## amorphous SiO2 surface carrying 4.1 × 10¹⁴ OH/cm², band of the twist of CH2 bonded to C and N (mixed with the twist of CH2 bonded to two C; rock of CH2 bonded to C and N; the lower in wavenumber of 2 such; one mode per cell) at the reacting site after the step O-H* + SiMe3(NC4H8) → O-SiMe2(NC4H8)* + CH4, computational cell 1.5 nm² in area
r²SCAN+rVV10 results
remark: not checked against measurements; one small patch, and a learned potential made the glass; the product may have lower forms
per-cell infrared absorption intensity for light polarized normal to the surface: 0.2 km/mol